Calculated properties

Ni5Al2In (space group Cmmm) by DFT-r2SCAN → formation energy -0.36 eV/atom
strontium hafnium sulfide (space group R$\bar{3}$, no. 148) by DFT-PBEsol → formation energy -1.81 eV/atom
ordered Ba$_{0.75}$Sr$_{0.25}$O (space group Cmmm, no. 65) by DFT-r2SCAN → formation energy -2.79 eV/atom
Ir2 W1 (space group C2/m, no. 12) by vdW-DF-C09 (remark: doubtful: it includes the strain energy of another functional's geometry) → formation energy -0.24 eV/atom
Ga1 In5 Se6 (space group Cm, no. 8) by DFT (LDA) (remark: doubtful: it includes the strain energy of another functional's geometry) → formation energy -0.50 eV/atom
Al1 Bi1 S2 (space group P2/c, no. 13) by DFT-r2SCAN → formation energy -0.89 eV/atom
Au1 Bi2 Zr6 (space group P$\bar{6}$2m, no. 189) by DFT-r2SCAN → formation energy -0.47 eV/atom
Hf3 S1 Se3 Te2 (space group Cm, no. 8) by rev-vdW-DF2 → formation energy -1.23 eV/atom
Au4 Ba1 Se3 (space group Cmcm, no. 63) by DFT-r2SCAN → formation energy -0.53 eV/atom
O1 Rb1 Si1 (space group I4/mmm, no. 139) by DFT-r2SCAN → formation energy -1.01 eV/atom
Cd1 Cu2 Ge1 Se2 Te2 (space group Fmm2, no. 42) by PET-MAD-S 1.6 (machine-learned potential) → formation energy -0.31 eV/atom
HfSi3O8 (space group C2/m) by DFT-PBEsol → formation energy -2.90 eV/atom
Ti2Sn3S6Se4 (space group P3m1) by r2SCAN+D3(BJ) → formation energy -0.87 eV/atom
C1 Fe2 Ge2 La1 Y1 (space group Cm, no. 8) by SCAN+rVV10 (remark: doubtful: it includes the strain energy of another functional's geometry) → formation energy -0.58 eV/atom
Ag1 Nb1 O4 Zn1 (space group I$\bar{4}$, no. 82) by MS-B86bl → formation energy -1.59 eV/atom
Hf2PdSi2 (space group C2/m) by MACE-MPA-0 (machine-learned potential) → formation energy -0.87 eV/atom
Mn2 V1 (space group Fd$\bar{3}$m, no. 227) by BLYP → formation energy -0.07 eV/atom
BaMg2Hg3O6 (space group C2/m) by DFT-r2SCAN → formation energy -1.66 eV/atom
Hf1 Pd3 Se6 Te2 (space group P1, no. 1) by DFT-PBEsol → formation energy -0.50 eV/atom
C2 Pd1 U2 (space group I4/mmm, no. 139) by DFT-r2SCAN (remark: doubtful) → formation energy -0.37 eV/atom
Al1 Cu1 Ga2 O5 (space group P3m1, no. 156) by MACE-MPA-0 (machine-learned potential) (remark: doubtful: it includes the strain energy of another functional's geometry) → formation energy -1.80 eV/atom
Ru3Co2Si5 (space group R-3m) by DFT-PBEsol → formation energy -0.55 eV/atom
Fe1 Ga1 Si1 (space group C2/m, no. 12) by BEEF-vdW (remark: doubtful: it includes the strain energy of another functional's geometry) → formation energy -0.11 eV/atom
Nb1 Sn2 (space group I4/mmm, no. 139) by AM05 (remark: doubtful: it includes the strain energy of another functional's geometry) → formation energy -0.13 eV/atom
Ag1 Au1 Cs2 S2 (space group P$\bar{6}$m2, no. 187) by LDA+SOC → formation energy -0.73 eV/atom
C1 Mg1 Zr3 (space group Pm$\bar{3}$m, no. 221) by DFT-HSE06 (remark: doubtful: it includes the strain energy of another functional's geometry) → formation energy -0.43 eV/atom
Al2 Ga1 Ir2 Pd1 Ta3 (space group Amm2, no. 38) by PET-MAD-S 1.6 (machine-learned potential) → formation energy -0.62 eV/atom
Li9 N1 S3 (space group Pm$\bar{3}$m, no. 221) by MACE-MPA-0+D3(BJ) (machine-learned potential) → formation energy -1.18 eV/atom
C3 Lu1 Y3 (space group Cc, no. 9) by SevenNet-l3i5 (machine-learned potential) → formation energy -0.30 eV/atom
Au1 P1 Te2 (space group Pm, no. 6) by r2SCAN+rVV10 (remark: doubtful: it includes the strain energy of another functional's geometry) → formation energy 0.15 eV/atom
Au2 Bi2 In1 (space group P6$_{3}$/mmc, no. 194) by DFT-PBEsol → formation energy -0.07 eV/atom
Ge2 Nb1 Pt2 (space group I4/mmm, no. 139) by PET-OMat-S (machine-learned potential) → formation energy -0.10 eV/atom